{"formula": "Ba8Zn7Pd(CO3)8F16", "sg": "#174", "xc": "r2SCAN meta-GGA", "shear elastic modulus [GPa]": 33, "Young's modulus E [GPa]": 87}
{"formula": "MgHf2Ni9", "sg": "R-3m", "xc": "r2SCAN meta-GGA", "shear elastic modulus [GPa]": 77, "Young's modulus E [GPa]": 202}